Computed values

TaNbSe2S2I4, sheet, +3% uniaxial strain in its plane, at right angles to a shortest lattice vector, other dimensions held; HSE06@PBE; electron affinity 3.23 eV
ordered WS0.5Se1.5, two-dimensional structure, in-plane uniaxial ε = +1%, ⊥ shortest lattice translation; HSE06@PBE (remark: doubtful); electron affinity 3.25 eV